First-principles data

1. BeZnGe2As4(110) surface (P-42c): r²SCAN WF 5.24 eV
2. Cr4Sb2O9 (C2/c): r2SCAN+U bulk modulus B0 127 GPa
3. molybdenum disilicide (MoSi2) (Pnma): r²SCAN mass per unit volume 5.98 g/cm3, E_hull (compound itself excluded from the hull) 6 meV/atom, atomization energy per atom 5.44 eV/atom, electronic DOS g(EF) 0.08 per eV per atom [experiment: MoSi2 (I4/mmm): density = 6.26 g/cm³ (theoretical full density)]
4. SiPCl (R3m): HSE06 calculated smallest valence-to-conduction band separation at the same k-point 3.30 eV
5. Ba3Sr3Be2O8 (P1): an optimally tuned hybrid (PBE-based, with a spin-orbit correction) calculated Eg,dir − Eg,fund (OT hybrid functional) 0.00 eV
6. W31N48(0001) surface (P-31m): r2SCAN+rVV10 surface energy γ 2.18 J/m²
7. LaCuSb2 (I4/mmm): r²SCAN mean atomic volume 25.2 Å3/atom
8. Cu3B2O6 (Cmmm): r2SCAN+U+rVV10 bulk modulus B0 173 GPa
9. AgBi2Te4 (R-3m): r²SCAN magnetic moment per atom 0.00 Bohr magnetons per atom
10. W9Se6S11(001) surface (C2/m), slab: large: the study of adsorption in HSE06 (starting from r2SCAN+rVV10's structures) ΔE_ads(CO) at the HSE06 level -0.60 eV
11. ZrCo4B4 (P42/n): r²SCAN largest atom-resolved magnetic moment 0.70 μB, μ_0M_s 0.00 T, absolute DOS spin polarization at EF 0.00 %, energy by which FM order is favored over the best competing order -26 meV per magnetic atom
12. TmCrO4Cl (C2/m): r²SCAN mean atomic volume 15.4 Å3/atom
13. MgSc4Al6O16 (P2/c), neutral vacant O site: r²SCAN change in net spin moment caused by a single vacancy 0.00 μB
14. H2BPO5 (P1): r2SCAN+rVV10 formation energy from the elements -2.03 eV/atom
15. RbNaIn2F6 (Pc): r2SCAN+rVV10 bulk modulus B0 44 GPa
16. RbPb4(AsO4)3 (P63): r2SCAN+rVV10 elastic shear modulus 26 GPa, Young's modulus of elasticity 65 GPa
17. OsGe (P213), (210) surface: r²SCAN surface energy γ 1.80 J/m²
18. PtAl3 (Cmcm): r²SCAN magnetic moment per atom 0.00 Bohr magnetons per atom
19. Ta4Mo3S14 (R3): r²SCAN mean atomic volume 19.7 Å3/atom
20. ScAsO3 (R-3): r2SCAN+rVV10 formation energy from the elements -2.56 eV/atom
21. Li2MgSiTe4 (I-42m), (100) surface: r2SCAN+rVV10 surface energy γ 0.49 J/m²
22. Mg3Rh2Pd2Bi (P4/nmm): r²SCAN elastic shear modulus 22 GPa, Young's modulus of elasticity 58 GPa
23. Cs2NaGdH4F2 (I4/mmm): r2SCAN+rVV10 (remark: the magnetic order is undecided) magnetic moment per atom 0.70 Bohr magnetons per atom
24. strontium hexagallate (SrGa12O19) (P63/mmc): HSE06 with spin-orbit coupling where it matters, at 300 K electron density-of-states effective mass (HSE06) 0.29 m₀
25. YBiThTe2 (R3m): r2SCAN+D4 elastic shear modulus 14 GPa, Young's modulus of elasticity 35 GPa
26. CaHg2O2 (R-3m): r²SCAN mass per unit volume 8.02 g/cm3, E_hull (compound itself excluded from the hull) 32 meV/atom, atomization energy per atom 3.24 eV/atom
27. copper strontium tin selenide (SrCu2SnSe4) (Ama2): r2SCAN+rVV10 mean atomic volume 24.6 Å3/atom
28. SiAs2O5 (Cmc21): r²SCAN calculated band gap Eg 4.79 eV
29. WIr2 (Cmcm): r²SCAN mean atomic volume 14.6 Å3/atom
30. Gd12Mg3Al10Si6O48 (R-3): r²SCAN formation energy from the elements -3.43 eV/atom
31. CaLaCoNiAl4 (P21/m): r²SCAN elastic shear modulus 43 GPa, Young's modulus of elasticity 106 GPa
32. Ti6TlB11 (R-3m): r²SCAN formation energy from the elements -1.00 eV/atom